First-principles data

DFT-r2SCAN predicts that In₇P₂As₃Sb₂ (space group Cm) has a mean In-site bond distance (CN = 4) of 2.678 Å. DFT-r2SCAN gives barium lead indium oxide (BaPbIn₄O₈) (space group Pm) a mean In-site bond distance (CN = 4) of 2.059 Å. DFT-r2SCAN predicts that ordered Al₀.₅In₀.₅P₀.₅Sb₀.₅ (space group Pm) has a mean In-site bond distance (CN = 4) of 2.691 Å. DFT-r2SCAN gives In₂MgSe₂S₂ (space group C2) a mean In-site bond distance (CN = 4) of 2.543 Å.